First-principles data

baddeleyite (ZrO₂), Cd dopant on a Zr site (CdZr), charge -1, spin 1/2, about C1 symmetry, nucleus: Zr with 7 O at 2.06 to 2.29 Å, 2.15 Å from the atom with the most spin
functional: PBEsol on HSE06 geometries
remark: this charge is never the stable one; the isotropic part is numerically unsure by about 3 MHz; the isotropic part lacks core polarization
isotropic ⁹¹Zr hyperfine coupling a: 8.36 MHz